Calculated properties

orthorhombic KHS (Cmcm)
functional: DFT-HSE06
calculated energy band gap: 4.3 eV

cubic AuSb (Fm$\bar{3}$m)
functional: LAK
calculated energy band gap: 0.0 eV

tetragonal AlPtRuTi (P4mm)
functional: DFT-HSE06
calculated energy band gap: 0.0 eV

SnSi5C6 (P-4m2)
functional: GFN1-xTB (tight binding)
calculated energy band gap: 1.8 eV

SrMgCu2Cd2 (P-3m1)
functional: HSE12s
calculated energy band gap: 0.0 eV

trigonal ordered In0.5Ga0.25Al0.25Sb (P3m1)
functional: DFT-HSE06
remark: doubtful
calculated energy band gap: 0.3 eV

rhombohedral LuKO$_{2}$ (R$\bar{3}$m)
functional: WC
calculated energy band gap: 3.6 eV

cubic ordered GaP$_{0.75}$Sb$_{0.25}$ (P$\bar{4}$3m)
functional: DFT-r2SCAN
calculated energy band gap: 0.7 eV

rhombohedral FeMgF$_{6}$ (R$\bar{3}$), +2.4% biaxial strain in the (0001) plane
functional: OFR2
calculated energy band gap: 0.0 eV

NbAu (P4/mmm)
functional: DFT-HSE06
calculated energy band gap: 0.0 eV

rhombohedral In$_{4}$Ba$_{3}$O$_{9}$ (R3)
functional: mBEEF
calculated energy band gap: 2.4 eV

hexagonal AlAgZr (P$\bar{6}$m2), +0.75% uniaxial strain along [0001]
functional: DFT-HSE06
calculated energy band gap: 0.0 eV

rhombohedral AlGa$_{4}$N$_{4}$As (R3m)
functional: MS-B86bl
calculated energy band gap: 0.0 eV

tetragonal CsP$_{3}$ (I4/mcm)
functional: M06-SX
calculated energy band gap: 2.2 eV

monoclinic ordered Sn$_{0.25}$Si$_{0.75}$ (Cm), -1.5% biaxial strain in the (001) plane
functional: r2SCANh
calculated energy band gap: 0.8 eV

monoclinic Au$_{4}$SnSiBi$_{4}$ (Pm), +1.5% biaxial strain in the (001) plane
functional: DFT-HSE06
calculated energy band gap: 0.0 eV

Cd2Zn3S3Te2 (R3m)
functional: DFT-HSE06
calculated energy band gap: 0.6 eV

CsGeH3 (R3m)
functional: DFT-r2SCAN
calculated energy band gap: 2.3 eV

trigonal CdNaRbF$_{6}$ (P312)
functional: SCAN+rVV10
calculated energy band gap: 0.0 eV

trigonal Sn$_{2}$AuNi$_{2}$ (P3m1), at 12 GPa
functional: HSE12
calculated energy band gap: 0.0 eV

rhombohedral TiBaO$_{3}$ (R3m)
functional: RS-DDH
calculated energy band gap: 3.9 eV
lab value: TiBaO3 (perovskite, P4mm): band gap = 3.3 eV (approximate)

monoclinic Bi$_{2}$Se$_{3}$ (P2$_{1}$/m)
functional: DFT-HSE06
calculated energy band gap: 1.5 eV
lab value: Bi2Se3 (tetradymite, R-3m): band gap = 0.27 eV (298 K)

monoclinic ordered Bi$_{2}$Se$_{0.5}$Te$_{2.5}$ (C2/m)
functional: DFT (LDA)
calculated energy band gap: 0.0 eV

orthorhombic AuGaO$_{3}$ (Cmmm)
functional: r2SCANh
calculated energy band gap: 2.3 eV